r2SCAN meta-GGA run on Cu2SiSe3 (Cc) finished: lattice thermal conductivity along a at 300 K by the Boltzmann equation in r2SCAN = 3.37 W/(m K), lattice thermal conductivity along b at 300 K by the Boltzmann equation in r2SCAN = 3.49 W/(m K), lattice thermal conductivity along c at 300 K by the Boltzmann equation in r2SCAN = 3.75 W/(m K), free path beyond which half of the heat is carried at 300 K by the Boltzmann equation in r2SCAN = 133.8 nm, mean lattice thermal conductivity with one isotope of each element at 300 K by the Boltzmann equation in r2SCAN = 3.49 W/(m K), share of the heat-carrying phonons' scattering that is by four-phonon collisions at 300 K by the Boltzmann equation in r2SCAN = 13.1 %
r2SCAN+rVV10 run on ordered PbSe0.5S0.5 (R-3m, #166) finished: lattice thermal conductivity along a at 300 K by the Boltzmann equation in r2SCAN = 1.35 W/(m K), lattice thermal conductivity along b at 300 K by the Boltzmann equation in r2SCAN = 1.35 W/(m K), lattice thermal conductivity along c at 300 K by the Boltzmann equation in r2SCAN = 1.42 W/(m K), free path beyond which half of the heat is carried at 300 K by the Boltzmann equation in r2SCAN = 3.6 nm, mean lattice thermal conductivity with one isotope of each element at 300 K by the Boltzmann equation in r2SCAN = 1.38 W/(m K), share of the heat-carrying phonons' scattering that is by four-phonon collisions at 300 K by the Boltzmann equation in r2SCAN = 19.1 %